the aqueous cleavage of the Si-O bond of Si(OSiH3)2(OH)-OH (a cluster model of SiO2) by HF with H3O⁺, 3 further explicit waters, etchant at 1 mol/L, its parts already together, associative path / ωB97M-V/SMD//B3LYP-D4 (remark: this method missed its lab check) / ΔE(IM3, adduct) relative to separated reactants: -30.5 kJ/mol / Eel(TS4, H transfer) − Eel(separated reactants): -28.3 kJ/mol / electronic energy of the fourth intermediate (an adduct) with respect to the isolated reactants: -61.0 kJ/mol / electronic energy ΔE of transition state 5 (Si–O scission) with respect to the free reactants: -48.4 kJ/mol / product complex (PC) electronic energy relative to infinitely separated reactants: -69.3 kJ/mol
aqueous cleavage of the Si-O bond of Si(CH2SiH3)(OH)2-OSiH3 (a cluster model of a low-k film or a silane's monolayer) by HF with H3O⁺, 3 more waters included explicitly, 1 mol dm⁻³ etchant with its components already associated, proceeds associatively / ωB97M-V/SMD//B3LYP-D4 (remark: this method missed its lab check) / ΔE(IM3, adduct) relative to separated reactants: -25.8 kJ/mol / Eel(TS4, H transfer) − Eel(separated reactants): -22.4 kJ/mol / electronic energy of the fourth intermediate (an adduct) with respect to the isolated reactants: -37.7 kJ/mol / electronic energy ΔE of transition state 5 (Si–O scission) with respect to the free reactants: -34.1 kJ/mol / product complex (PC) electronic energy relative to infinitely separated reactants: -60.7 kJ/mol
Si-N bond breaking by HF (aqueous, SiO_xN_y cluster model Si(OSiH3)(NH2)2-NHSiH3), associative attack at 1 molar etchant, with 3 more water molecules included explicitly / ωB97M-V/SMD//B3LYP-D4 (remark: this method missed its lab check) / ΔE(IM3, adduct) relative to separated reactants: -110.4 kJ/mol / Eel(TS4, H transfer) − Eel(separated reactants): -98.4 kJ/mol / electronic energy of the fourth intermediate (an adduct) with respect to the isolated reactants: -116.8 kJ/mol / electronic energy ΔE of transition state 5 (Si–N scission) with respect to the free reactants: -98.6 kJ/mol / product complex (PC) electronic energy relative to infinitely separated reactants: -174.9 kJ/mol
Si–N bond cleavage in Si(NH2)3-NHSi(CH3)3 (a cluster model of SiCN) by HF in aqueous solution, associative attack at 1 molar etchant, with 3 more water molecules included explicitly / ωB97M-V/SMD//B3LYP-D4 (remark: this method missed its lab check) / ΔE(IM3, adduct) relative to separated reactants: -91.8 kJ/mol / electronic energy of the fourth transition state (Si–N bond breaking) with respect to the isolated reactants: -74.7 kJ/mol / product complex (PC) electronic energy relative to infinitely separated reactants: -147.5 kJ/mol
H2SO4-mediated Si–O bond hydrolysis in Si(OH)2F–OSiH3 (SiO2 cluster model) in water, 3 more waters included explicitly, 1 mol dm⁻³ etchant with its components already associated, proceeds associatively / ωB97M-V/SMD//B3LYP-D4 (remark: this method missed its lab check) / ΔE(IM3, adduct) relative to separated reactants: -13.0 kJ/mol / electronic energy of the fourth transition state (Si–O bond breaking) with respect to the isolated reactants: -8.0 kJ/mol / product complex (PC) electronic energy relative to infinitely separated reactants: -33.8 kJ/mol
Si–N bond cleavage by aqueous H2PO4⁻ in the silicon nitride cluster model SiF3-NHSiH3, associative attack at 1 molar etchant, with 3 more water molecules included explicitly / ωB97M-V/SMD//B3LYP-D4 (remark: this method missed its lab check) / ΔE(IM3, adduct) relative to separated reactants: -119.6 kJ/mol / electronic energy of the fourth transition state (Si–N bond breaking) with respect to the isolated reactants: -72.5 kJ/mol / product complex (PC) electronic energy relative to infinitely separated reactants: -115.6 kJ/mol